Computed values

With r²SCAN, we obtain for an In dangling bond (backed by two As and one O) with added H near the interface of HfO2 on In-terminated InAs(001) (0.2 Å deep in InAs, from interface 1 at its cation-terminated top (001) face bordering HfO2) (remark: one site in one model; shallow levels aren't counted; a lower structure may be missing) a sole stable charge state within the InAs band gap of 0.00 e.